Calculated properties

PBEsol run on B2 CoAl (Pm-3m), (110) surface, 8.0 Å film finished: electronic density of states near the Fermi level (within about 0.2 eV) = 0.716 states/eV per atom
HSE06 run on Zr2Sn2SeS7, two-dimensional crystal finished: electron affinity χ = 6.05 eV
PBE run on FePtPd2Ni2 (C2), (100) surface, 6.5 Å film (remark: doubtful: it includes the strain energy of another functional's geometry) finished: surface energy per unit area = 1.65 J/m²
PBE run on indium, (001)-cut slab, about 14 Å thick finished: WF = 3.86 eV
SevenNet-l3i5 (machine-learned potential) run on BaBrI, neutral bromine vacancy in a sheet, 36-atom cell, from the pure elements finished: defect formation energy = 2.35 eV
r²SCAN run on OsO3 (Pm-3m), H substituting for O, 1 in 24 (remark: doubtful) finished: electronic density of states near the Fermi level (within about 0.4 eV) = 0.393 states/eV per atom
PBE+D3(BJ) run on Sb2S3 (C2/m), Br substituting for S (3-fold site), 1 in 18 finished: energy of substitution = 0.29 eV
PBE0@PBE run on ordered Mg0.5Cd0.5Se (I-42d), (110) facet, 8.5 Å film finished: ionization energy = 7.04 eV